Computed values

Mn2O6OsRa (P1) | r²SCAN | largest atomic moment: 3.29 μB | magnetisation: 0.00 T
Ca2Cl3CuKO2 (P4/nmm) | r²SCAN | magnetic moment: 0.0 μB per atom
CsLa4Sb3SeS (R3m) | HSE | calculated band gap: 0.3 eV
Ba2MgO3 (Immm) | r²SCAN | formation energy: -2.6 eV per atom